DFT results

## silicon carbide [C2/c, No. 15]
r2SCAN results
mass density: 3.226 g/cm^3
average distance from each atom to its closest neighbor: 1.780 Å
unit-cell parameter a: 7.256 Å
unit cell dimension b: 5.610 Å
c-axis length: 5.158 Å
β (conventional cell): 128.1 degrees
experimental value: SiC (phase not stated): density 3.2 g/cm³ (fibre)

## TiNbVN3 [P-6m2], P-6m2 order with 0% unlike pairs
WC results
remark: doubtful: it includes the strain energy of another functional's geometry
energy difference ΔE with respect to the P3m1 ordered configuration: 8.411 meV per atom

## niobium dioxide [R-3m, No. 166]
rVV10 results
mean density of states in a window of roughly ±0.2 eV centred on E_F: 0.862 states/eV per atom
mean Fermi velocity ⟨v_F⟩: 2.640 10⁵ m/s

## Rb3VO3F2 [Fmm2, No. 42]
PBE+U results
unit-cell parameter a: 11.12 Å
unit cell dimension b: 12.22 Å
c-axis length: 10.96 Å

## Sn6SSe5 [Amm2], -2% biaxial strain in the (001) plane
rev-vdW-DF2 results
E_strain: 8.232 meV per atom
average in-plane stress (σ_xx + σ_yy)/2 (tensile > 0): -2.526 GPa

## Sc2AlN3 [Immm, No. 71], shear strain of +4.5% between the [001] and [100] directions
PBE results
computed minimum direct band gap: 1.612 eV

## Na2NiTiO4 [P2/m], +1.5% biaxial strain in the (100) plane
r2SCAN results
maximum local spin moment: 1.616 μB

## Ga2AlAs3 [P3m1, No. 156], under biaxial strain of +1.2% in the (0001) plane
PW91 results
electron effective mass: 0.05 m_e

## wurtzite AlN [P63mc], +1% biaxial strain in the (0001) plane
PBEsol results
ε(0): 8.8
experimental value: unstrained AlN (hexagonal, P63mc): static permittivity 8.9 (at 1 MHz)

## WMo2Si6 [C222, No. 21], -1% uniaxial strain parallel to [100]
PBEsol results
atomic volume: 13.2 Å³/atom

## alpha-tantalum
MS2 results
mean density of states in a window of roughly ±0.2 eV centred on E_F: 1.294 states/eV per atom
mean Fermi velocity ⟨v_F⟩: 6.172 10⁵ m/s

## BaAlSi [P-6m2], -1.5% biaxial strain in the (0001) plane
AM05 results
computed band gap: 0.00 eV